Computed values

| Formula | System | Functional | Remark | Result |
|---|---|---|---|---|
| Ir(211) with adsorbed CCHCHCC(C)O | - | RPBE//rev-vdW-DF2 | the same calculation in rev-vdW-DF2 missed its lab check | E_f [CH4(g)/H2O(g)/H2(g) reference] 8.69 eV |
| fluorine incorporated in place of oxygen in an amorphous oxide of In, Ga and Zn in the atomic ratio 4:1:1 | O site with original O–In bond lengths of 2.05, 2.18, 2.26 and 2.46 Å, E_F at the CBM, referenced to ½F2 and ½O2 | DD-PBE0 | a learned potential made the glass; not checked against measurements; one site in one model | formation energy of the defect in the +1 charge state -1.31 eV; formation energy of the defect in the -1 charge state 0.42 eV |
| fluorine incorporated in place of oxygen in an amorphous oxide of In, Ga and Zn in the atomic ratio 3:2:1 | O site, d(O–Ga) = 1.88, 1.89 Å and d(O–In) = 2.25, 2.29 Å in the defect-free cell, E_F = E_CBM, chemical potentials from ½F2 and ½O2 | DD-PBE0 | a learned potential made the glass; not checked against measurements; one site in one model; includes a lasting rearrangement of the glass | formation energy of the defect in the -1 charge state 0.45 eV |
| adsorbed H atom on N-precovered Rh(111), N precoverage 6.0 × 10¹⁴ cm⁻² | supercell area of 1.01 nm² | RPBE//rev-vdW-DF2 | the same calculation in rev-vdW-DF2 missed its lab check on clean surfaces; the layer rearranges into a lower form than its reference | formation energy relative to H2(g) -0.19 eV; E_ads − E_ads(clean surface), positive if weaker 0.19 eV |
| CH3N/CoAl(110) with mixed Al/Co termination | - | optB88-vdW//rev-vdW-DF2 | the same calculation in rev-vdW-DF2 missed its lab check | E_f [CH4(g)/NH3(g)/H2(g) reference] 0.18 eV |
| V_O filled by two H in amorphous In-Ga-Zn-O, In:Ga:Zn = 4:2:3 | mean over sites, Fermi level at the conduction band minimum, against ½O2 and ½H2 | HISS | a learned potential made the glass; not checked against measurements | formation energy of the defect in the +2 charge state 3.11 eV; formation energy of the defect in the 0 charge state 3.97 eV |
| interstitial N2 molecule in amorphous In-Ga-Zn oxide (In:Ga:Zn = 10:1:1) | at a site beside a void where it rests at charge 0 as an N2 molecule, with N bonded to Zn at 2.47 Å, and N bonded to In at 2.63 Å, Fermi level at the conduction band minimum, against N2 gas | r2SCAN | a learned potential made the glass; not checked against measurements; without dispersion; one site in one model | formation energy of the defect in the 0 charge state 0.82 eV |
| N_O defect in a-Ga-Zn-O (Ga/Zn = 1/1) | on O site, pre-defect bond distances 1.83 Å to Ga and 1.97/2.07/2.31 Å to Zn, E_C − E_F = 0, w.r.t. ½N2 and ½O2 | HSE06 | a learned potential made the glass; not checked against measurements, and a related check on crystals missed; one site in one model | formation energy of the defect in the +1 charge state 6.17 eV; formation energy of the defect in the -1 charge state 3.56 eV |
| the Cu adatom on fcc Cu(210) | ideal cut | RPBE | not checked against measurements; this ideal face wouldn't be stable in equilibrium | formation energy relative to the bulk -0.01 eV |
| F interstitial in amorphous Ga-Zn-O (Ga:Zn = 2:1) | at a site where it rests at charge -1 as a fluoride ion, with F bonded to Ga at 1.87 Å, Fermi level at the conduction band minimum, against ½F2 | DD-PBE0 | a learned potential made the glass; not checked against measurements; one site in one model | formation energy of the defect in the -1 charge state -4.25 eV |
| interstitial F in loosely packed, low-density amorphous InGaZnO4 (5.24 g/cm³) | site of a twofold-coordinated fluoride anion at charge -1, F–Zn and F–Ga distances of 1.94 and 2.02 Å respectively, Fermi energy at the conduction band edge, with respect to ½F2 | DD-PBE0 | a learned potential made the glass; not checked against measurements; one site in one model; includes a lasting rearrangement of the glass | formation energy of the defect in the -1 charge state -3.74 eV |
| AlBrCl adsorbed on the (110) facet of Al3Ti with Al as the terminating layer | - | RPBE//rev-vdW-DF2 | the same calculation in rev-vdW-DF2 missed its lab check | formation energy referenced to solid Al and gas-phase HBr, HCl and H2 -2.90 eV |